binary-encounter-Bethe (BEB) theory on G0W0 levels//ωB97X-D3(BJ) gives gaseous W(CO)5(thf) (name: pentacarbonyl(tetrahydrofuran)tungsten) (remark: not checked against measurements) a σ_ion (total, electron impact, 50 eV) of 31.5 Å², a σ_ion (total, electron impact, 70 eV) of 34.1 Å², a σ_ion (total, electron impact, 100 eV) of 33.9 Å², a σ_ion (total, electron impact, 200 eV) of 27.9 Å², a σ_ion (total, electron impact, 500 eV) of 16.9 Å² and a σ_ion (total, electron impact, 1000 eV) of 10.4 Å².
binary-encounter-Bethe (BEB) theory on G0W0 levels//ωB97X-D3(BJ) predicts that gaseous Ga(AsH3) (name: (arsine)gallium) (remark: not checked against measurements) has a σ_ion (total, electron impact, 50 eV) of 10.3 Å², a σ_ion (total, electron impact, 70 eV) of 10.1 Å², a σ_ion (total, electron impact, 100 eV) of 9.20 Å², a σ_ion (total, electron impact, 200 eV) of 6.87 Å², a σ_ion (total, electron impact, 500 eV) of 4.02 Å² and a σ_ion (total, electron impact, 1000 eV) of 2.49 Å².
binary-encounter-Bethe (BEB) theory on G0W0 levels//ωB97X-D3(BJ) gives gaseous AlMe(iPr) (name: isopropyl(methyl)aluminium) (remark: not checked against measurements) a σ_ion (total, electron impact, 50 eV) of 15.9 Å², a σ_ion (total, electron impact, 70 eV) of 16.3 Å², a σ_ion (total, electron impact, 100 eV) of 15.4 Å², a σ_ion (total, electron impact, 200 eV) of 11.7 Å², a σ_ion (total, electron impact, 500 eV) of 6.67 Å² and a σ_ion (total, electron impact, 1000 eV) of 3.99 Å².
binary-encounter-Bethe (BEB) theory on G0W0 levels//ωB97X-D3(BJ) gives gaseous Rh(PH3) (name: (phosphine)rhodium) (remark: not checked against measurements) a σ_ion (total, electron impact, 50 eV) of 13.7 Å², a σ_ion (total, electron impact, 70 eV) of 13.9 Å², a σ_ion (total, electron impact, 100 eV) of 13.2 Å², a σ_ion (total, electron impact, 200 eV) of 10.3 Å², a σ_ion (total, electron impact, 500 eV) of 5.96 Å² and a σ_ion (total, electron impact, 1000 eV) of 3.60 Å².
binary-encounter-Bethe (BEB) theory on G0W0 levels//ωB97X-D3(BJ) predicts that gaseous RhCp(C4H6) (name: (butadiene)(cyclopentadienyl)rhodium) (remark: not checked against measurements) has a σ_ion (total, electron impact, 50 eV) of 29.3 Å², a σ_ion (total, electron impact, 70 eV) of 30.6 Å², a σ_ion (total, electron impact, 100 eV) of 29.5 Å², a σ_ion (total, electron impact, 200 eV) of 23.3 Å², a σ_ion (total, electron impact, 500 eV) of 13.7 Å² and a σ_ion (total, electron impact, 1000 eV) of 8.28 Å².
binary-encounter-Bethe (BEB) theory on G0W0 levels//ωB97X-D3(BJ) gives gaseous HfOBr (name: bromooxohafnium) (remark: not checked against measurements) a σ_ion (total, electron impact, 50 eV) of 10.6 Å², a σ_ion (total, electron impact, 70 eV) of 10.9 Å², a σ_ion (total, electron impact, 100 eV) of 10.4 Å², a σ_ion (total, electron impact, 200 eV) of 8.09 Å², a σ_ion (total, electron impact, 500 eV) of 4.70 Å² and a σ_ion (total, electron impact, 1000 eV) of 2.84 Å².
binary-encounter-Bethe (BEB) theory on G0W0 levels//ωB97X-D3(BJ) gives gaseous Ga(allyl) (name: (allyl)gallium) (remark: not checked against measurements) a σ_ion (total, electron impact, 50 eV) of 11.7 Å², a σ_ion (total, electron impact, 70 eV) of 12.0 Å², a σ_ion (total, electron impact, 100 eV) of 11.5 Å², a σ_ion (total, electron impact, 200 eV) of 9.12 Å², a σ_ion (total, electron impact, 500 eV) of 5.50 Å² and a σ_ion (total, electron impact, 1000 eV) of 3.42 Å².
binary-encounter-Bethe (BEB) theory on G0W0 levels//ωB97X-D3(BJ) gives gaseous ScCl (name: scandium monochloride) (remark: not checked against measurements; a ground state's spin is unsure; spin-contaminated) a σ_ion (total, electron impact, 50 eV) of 8.72 Å², a σ_ion (total, electron impact, 70 eV) of 8.72 Å², a σ_ion (total, electron impact, 100 eV) of 8.16 Å², a σ_ion (total, electron impact, 200 eV) of 6.18 Å², a σ_ion (total, electron impact, 500 eV) of 3.52 Å² and a σ_ion (total, electron impact, 1000 eV) of 2.10 Å².
binary-encounter-Bethe (BEB) theory on G0W0 levels//ωB97X-D3(BJ) gives gaseous YCp2 (name: bis(cyclopentadienyl)yttrium) (remark: not checked against measurements) a σ_ion (total, electron impact, 50 eV) of 29.4 Å², a σ_ion (total, electron impact, 70 eV) of 30.3 Å², a σ_ion (total, electron impact, 100 eV) of 28.8 Å², a σ_ion (total, electron impact, 200 eV) of 22.3 Å², a σ_ion (total, electron impact, 500 eV) of 12.9 Å² and a σ_ion (total, electron impact, 1000 eV) of 7.74 Å².